compound, space group, system, functional, remark, result
ZnInGaO₄, "R3m, No. 160", substitutional Ti impurity at the Ga site, r²SCAN with HSE06 band edges, a further charge may be stable; this method missed its lab check, max. stable charge state q 1 e; minimum stable charge state 0.00 e
tetragonal rutile SnO₂, -, substitutional C impurity at the Sn site, r²SCAN with HSE06 band edges, a further charge may be stable, max. stable charge state q 1 e; minimum stable charge state 0.00 e
tetragonal SnO, -, Co in an interstitial position, r²SCAN+rVV10 with HSE06 band edges, a lower state may be missing; a further charge may be stable; this method missed its lab check, max. stable charge state q 1 e; minimum stable charge state 0.00 e
alpha-GeSe, Pnma, interstitial N, DD-RSH-CAM, a lower state may be missing; a further charge may be stable; this method missed its lab check, max. stable charge state q 1 e
t-Te, -, substitutional F, r²SCAN+rVV10 with HSE06 band edges, this method missed its lab check, max. stable charge state q 1 e; minimum stable charge state -1 e
alpha-Al2O3, R-3c, B on Al's site, DFT-HSE06, a charge may not be stable; the carriers may be the host's own; a further charge may be stable, max. stable charge state q 3 e
wurtzite CdSe, P63mc, F on Se's site, r²SCAN+rVV10 with HSE06 band edges, this method missed its lab check, max. stable charge state q 1 e; minimum stable charge state 0.00 e
rhombohedral LaAlO₃, "R3̄c, No. 167", substitutional As impurity at the Al site, DD-RSH-CAM, a further charge may be stable, max. stable charge state q 2 e; minimum stable charge state 0.00 e
InAs, -, substitutional Ni impurity at the In site, r²SCAN+rVV10 with HSE06 band edges, a charge may not be stable; this method missed its lab check, max. stable charge state q 0.00 e; minimum stable charge state -1 e
ZnTe, -, substitutional I impurity at the Te site, DD-RSH-CAM, this method missed its lab check, max. stable charge state q 1 e; minimum stable charge state -1 e
B-Ta₂O₅, -, Li in an interstitial position, r²SCAN with HSE06 band edges, a lower state may be missing, max. stable charge state q 1 e; minimum stable charge state 0.00 e
Sn-site Na in free-standing 1T-SnS₂ single layer, -, -, DFT-HSE06, a further charge may be stable, upper limit of the stable charge-state range 0.00 e; lowest stable charge state -1 e
GaAl₇N₈, "Cm, No. 8", "substitutional Be impurity at the Ga site, alloy with an ordered atomic arrangement", r²SCAN with HSE06 band edges, a further charge may be stable; this method missed its lab check, max. stable charge state q 0.00 e; minimum stable charge state -1 e
cubic AlP, -, substitutional Mo impurity at the Al site, DD-RSH-CAM, -, max. stable charge state q 1 e; minimum stable charge state -1 e
α-Si3N4, P31c, "Al on Si's site, on the 6c site with 4 N neighbours at a mean 1.73 Å", r²SCAN with HSE06 band edges, a further charge may be stable; this method missed its lab check, max. stable charge state q 0.00 e; minimum stable charge state -1 e
monoclinic ZrO₂, -, Ti in an interstitial position, r²SCAN with HSE06 band edges, a lower state may be missing, max. stable charge state q 4 e
alpha-As₂Se₃, -, F in an interstitial position, DD-RSH-CAM, a lower state may be missing; a charge may not be stable; the guest may have taken a host atom's site; this method missed its lab check, max. stable charge state q 3 e
3C-SiC, F-43m, Er on C's site, DFT-HSE06, a charge may not be stable; not checked against measurements, max. stable charge state q 4 e
Sc on Mo's site in free-standing monolayer 2H-MoSe2, -, -, dielectric-dependent range-separated hybrid r²SCAN, -, upper limit of the stable charge-state range 1 e; lowest stable charge state -2 e
zinc-blende BAs, -, H in an interstitial position, DFT-HSE06, not checked against measurements, max. stable charge state q 1 e; minimum stable charge state -1 e
Si₂CN₄, "Aea2, No. 41", "substitutional B impurity at the N site, Wyckoff 8b site, 1-fold coordinated by C, mean neighbour distance 1.21 Å", DD-RSH-CAM, -, max. stable charge state q 2 e
In₄AsP₃, "P4̄3m, No. 215", "substitutional S impurity at the P site, alloy with an ordered atomic arrangement", DD-RSH-CAM, this method missed its lab check, max. stable charge state q 1 e; minimum stable charge state 0.00 e
cubic BN, -, substitutional W impurity at the B site, r²SCAN with HSE06 band edges, a charge may not be stable, max. stable charge state q 3 e; minimum stable charge state -1 e
Ge, -, substitutional S, r²SCAN with HSE06 band edges, a charge may not be stable; this method missed its lab check, max. stable charge state q 2 e
HfO₂, "P4₂/nmc, No. 137", Ti in an interstitial position, r²SCAN with HSE06 band edges, a lower state may be missing; a further charge may be stable, max. stable charge state q 4 e; minimum stable charge state 0.00 e
zinc-blende GaP, F-43m, S on P's site, DD-RSH-CAM, this method missed its lab check, max. stable charge state q 1 e; minimum stable charge state 0.00 e
C, Fd-3m, As on C's site, r²SCAN with HSE06 band edges, a further charge may be stable; this method missed its lab check, max. stable charge state q 1 e; minimum stable charge state 0.00 e
tetragonal PbTiO₃, -, substitutional Co impurity at the Pb site, DD-RSH-CAM, a further charge may be stable; this method missed its lab check, max. stable charge state q 1 e; minimum stable charge state -1 e
bixbyite In2O3, Ia-3, "Ba on In's site, on the 8a site with 6 O neighbours at a mean 2.18 Å", DD-RSH-CAM, a lower state may be missing; a further charge may be stable; this method missed its lab check, max. stable charge state q 3 e; minimum stable charge state -1 e
GeSi₃, "P4̄m2, No. 115", "substitutional Ni impurity at the Si site, ordered alloy, 4-fold Si-coordinated 1c site, mean host bond length 2.36 Å", DD-RSH-CAM, a further charge may be stable; this method missed its lab check, max. stable charge state q 0.00 e
rhombohedral YOF, -, substitutional Sb impurity at the Y site, DFT-HSE06, a further charge may be stable, max. stable charge state q 2 e; minimum stable charge state 0.00 e
In3AlAs4, P-43m, "Sn on In's site, an ordered alloy", r²SCAN+rVV10 with HSE06 band edges, this method missed its lab check, max. stable charge state q 1 e; minimum stable charge state 0.00 e